an O vacancy with added F near the interface of amorphous Al2O3 on amorphous SiO2, 2.6 Å into the amorphous Al2O3 from interface 1 by DFT-HSE06 (remark: one site in one model; this method missed its lab check) -> isotropic Al-27 hyperfine coupling of the atom with the most spin (charge state 0) 1299.5 MHz
polar Pca2₁ phase of Hf$_{0.25}$Zr$_{0.75}$O$_2$ with 6.25 cat.% Si, stress-free, one quasi-random Zr23Hf7Si2O64 cell, uniform polarization reversal with the polar and spacer layers swapping roles by DFT (LDA) (remark: not checked against measurements; a more distorted form of the stress-free polar phase is lower) -> switching barrier 17.7 meV per formula unit, energy of the reversed state relative to the start, with the dopants left in place 1.1 meV per formula unit, spontaneous polarization (half the charge switched along c) 43.7 μC/cm²
F/NH-terminated β-Si$_3$N$_4$(0001) (6.0 F/nm², 6.0 NH/nm²), etch step H(g) → H (on the site's own Si), with the surface's N-Si parted (the first reaction of H• near the Si-N back bond (to *NH) of (*N)2(*NH)SiF), 1.50 nm² cell by transition-state theory on r²SCAN+rVV10 (remark: this method missed its lab check on barriers; a lower path may exist; another bond may react more easily; semilocal DFT tends to lower or remove radicals' barriers; the saddle may be that of another motion) -> log10 of the rate of crossing the barrier in s⁻¹ (from the gas at 1 Torr, per free site, 25 °C) -18.5, log10 of the rate of crossing the barrier in s⁻¹ (from the gas at 1 Torr, per free site, 250 °C) -8.7, log10 of the rate of crossing the barrier in s⁻¹ (from the gas at 1 Torr, per free site, 600 °C) -3.5
amorphous ternary oxide containing gallium and zinc in a mole ratio of 2 to 1, O atom (of a hydroxyl; neighbours Ga at 1.93 Å (which has 5 O), Zn at 2.18 Å (5 O), Zn at 2.24 Å (5 O); H at 0.971 Å; 0.97 Å from the defect) at interstitial H (charge +1; as a hydroxyl; nearest metals Ga at 2.3 Å, Zn at 2.6 Å, Zn at 2.6 Å, Ga at 3.0 Å and Zn at 3.3 Å) by DFT-r2SCAN (remark: such values missed their lab check; a learned potential made the glass) -> quadrupole coupling C_Q of ¹⁷O -5.45 MHz, field-gradient asymmetry η 0.69
interstitial C near the interface of nitrided SiO2 on the polar faces of 4H-SiC, 0.6 Å into the amorphous SiO2 from interface 2, the C face, (000-1), of 4H-SiC against nitrided SiO2, bonded to 2 C at charge +2, bonded to 1 C + 3 Si at charge -2 by TASK (remark: one site in one model; includes a wider rearrangement of the stack; its rebonding leaves an atom further out short of a bond; the defect moves or rebonds away from this site; not converged with the cell's size; its depth differs with its charge; the same calculation in HSE06 missed its lab check) -> effective correlation energy U (charge +1) 2.82 eV, effective correlation energy U (charge 0) 3.06 eV, effective correlation energy U (charge -1) 0.08 eV
*BH$_2$OCH(CH$_2$N(CH$_3$)$_2$)(CH$_3$) → *dmap + *BH$_2$ step on nickel (111), dmap: 1-dimethylamino-2-propoxide by RPBE//rev-vdW-DF2 (remark: a lower, chelated state may have been missed) -> activation barrier from the adsorbed reactant 1.26 eV
the gas-phase oxidative addition Ru(PhEt) + CH4 → RuH(PhEt)(CH3), PhEt: ethylbenzene by PW6B95-D3(BJ)//ωB97X-D3(BJ) (ωB97X-V for some structures) (remark: the same calculation in ωB97M-V missed its lab check on transition metals' reaction enthalpies) -> reaction enthalpy at 298 K -71.3 kJ/mol
2H-molybdenum disulfide, interstitial H, net spin 1 μB at charge 0 and 0 μB at charge -1 by DFT-r2SCAN (remark: such barriers missed their lab check, and real ones can be far lower) -> Marcus capture barrier (electron capture at charge 0) 0.01 eV, Marcus capture barrier (hole capture at charge -1) 1.72 eV
ferroelectric Pca2_1 ZrO$_2$(001) film sandwiched between Ag(111) electrodes under short-circuit conditions, 8 cation planes thick, fcc Ag strained to fit the film, abrupt single-domain model, polarization counted from cubic fluorite by PBEsol with a finer k-mesh on r²SCAN+rVV10 geometries (remark: the same calculation in r2SCAN+rVV10 missed its lab check; the electrode is strained by up to 5.3%; includes any change in the interface's bonding) -> change in the electron barrier on polarization switching (pointing away from the electrode minus toward it) 0.06 eV
addition of one C$_2$H$_4$NO$_2$⁻ ligand to [Al(C$_2$H$_4$NO$_2$)$_2$(H$_2$O)$_2$]⁺ in water to form neutral [Al(C$_2$H$_4$NO$_2$)$_3$] with loss of 2 H$_2$O, ligand, in any protonation state: glycinate by ωB97M-V/SMD//B3LYP-D4 with no outer waters (remark: this method missed its lab check; the method's mean absolute error on like measurements is 9.3 log units) -> log10 of the binding constant at 25 °C 15.3, standard Gibbs energy of reaction at 25 °C -87.3 kJ/mol
a free-standing (0001) film of 6 cation layers cut from wurtzite (P63mc) ZnO, 2×2 cell, with 1 × (F⁻ added on the positive face and H⁺ added on the negative face) per 36 Å² cell by r²SCAN+rVV10 (remark: not checked against measurements; unsure, as the film's gap is nearly or fully closed in r2SCAN+rVV10; includes the effect of the field from its faces' net charge) -> excess energy per surface area (mean of both faces, relative to the crystal and free HF at 0 K) 1.099 J/m², energy relative to the bulk wurtzite (P63mc) phase and free HF at 0 K 206.6 meV per cation
carbon (Fd$\bar{3}$m), C vacancy at the interstitial-type Frank partial dislocation, Burgers vector 1/3⟨111⟩, line along ⟨110⟩, fault plane (111), core structure: 5/7 ring, with every atom fourfold, one defect per 10.1 Å of line by DFT-r2SCAN -> distance of its best site from the core's centre (charge 0) 1.2 Å, excess Voronoi volume of its best site in the clean core (charge 0) 9.3 %